DFT results

wurtzite GaN with B on 20.8% of the cation sites, stress-free, one quasi-random Ga38B10N48 cell, single domain
functional: LDA
remark: not checked against measurements; functionals disagree widely
piezoelectric coefficient e33: -0.73 C m⁻²

the aqueous reaction H2O + Si(OH)(GeH3)(SiH3)2 → Si(OH)2(GeH3)(SiH3) + SiH4, undissociated molecules at 1 mol/L in pure water, no explicit solvent
functional: ωB97M-V/C-PCM//B3LYP-D4
remark: checked against only a few measurements
reaction free energy at 25 °C: -105.8 kJ/mol

bare TiN(100) surface, MoOF4 adsorbed on a full inhibitor layer of butanethiol (bound by BuSH → C4H9S* + ½ H2; 5.6 per nm²), less one molecule per cell,, 1.78 nm² slab cell, gas phase at 10 Pa
functional: transition-state theory on rev-vdW-DF2//r²SCAN+rVV10
remark: not checked against measurements; it binds more strongly between the inhibitors; the adsorbed precursor is ionized, so this holds only at about one per cell; the reference layer relaxed to a lower form; with estimated vibrations
log10 of the fractional coverage of physisorbed or chemisorbed intact molecules in equilibrium with the gas at 400 °C, not counting reactions: -8.0

V_O complex with 2 N replacing 2 neighboring O, near the a-HfO₂/a-InGaZn₄O₇ interface, depth in a-InGaZn₄O₇ = 0.6 Å, relative to interface 1
functional: TASK
remark: one site in one model; one charge is only metastable; the glass itself may hold the carrier; includes a wider rearrangement of the stack; the same calculation in HSE06 missed its lab check
defect level (0/-2) above E_V of a-InGaZn₄O₇: 3.05 eV

OH-terminated amorphous HfO₂ (6.7 OH nm⁻²), reaction [C4H9S]* + Ru(EtCp)2 → EtCp* + [C4H9S]Ru(EtCp) (Ru(EtCp)2 = bis(ethylcyclopentadienyl)ruthenium) at a full inhibitor layer of butanethiol (bound by BuSH + OH* → C4H9S* + H2O; 3.3 per nm²), less one molecule per cell,, 1.19 nm² slab cell, gas phase at 10 Pa
functional: transition-state theory on HSE06-D3(BJ)//r²SCAN+rVV10
remark: not checked against measurements; a lower path may exist; from a constrained structure, not a true saddle; one patch of a glass that a learned potential made; the constraint may raise the top; the true top may be higher; with estimated vibrations
lg(k/s⁻¹) for the reaction starting from the adsorbed state, 250 °C: -26.5

Ruddlesden-Popper Sr2TiO4 with 1 Ca for Sr in 4 formula units, stress-free, space group Cm, the ideal Ruddlesden-Popper cell's axes a ≤ b
functional: LDA
remark: the same calculation in r2SCAN+rVV10 missed its lab check; the cell is polar, so this may be a frozen ferroelectric's response
soft TO mode frequency for E ∥ a: 143 cm^-1
frequency of the b-polarised soft phonon: 148 cm^-1
soft TO mode frequency for E ∥ c: 228 cm^-1
relative contribution of the soft mode to the lattice dielectric constant along a: 0.14
ratio of the soft-mode dielectric strength to the ionic permittivity along b: 0.30
fraction of the c-axis ionic permittivity due to the soft mode: 0.21

AlMe3 adsorbed on Si0.5Ge0.5(100)-(2×1), with one Cl on each dimer atom, molecular adsorption, coverage 0.82 nm⁻²
functional: r²SCAN+rVV10
remark: one random arrangement of the alloy; at best metastable, as a reacted form is lower in r2SCAN+rVV10
shortest bond from adsorbate Al to surface Cl: 2.77 angstrom
largest Δd(Al-C) on adsorption: 0.012 angstrom

180° domain wall on the (100) plane of Pca2_1 Hf₀.₅Zr₀.₅O₂, with the tetragonal pattern kept and the polar layers in register, cations ordered in planes that alternate along c, at -2% biaxial strain across the polar axis
functional: r²SCAN+rVV10
Hf mean bond length (domain interior): 2.126 angstrom
Zr mean bond length (domain interior): 2.142 angstrom
average length of the bonds formed by Hf at the domain boundary: 2.124 angstrom
average length of the bonds formed by Zr at the domain boundary: 2.132 angstrom
Hf mean bond length (moving domain wall, transition state): 2.149 angstrom
Zr mean bond length (moving domain wall, transition state): 2.121 angstrom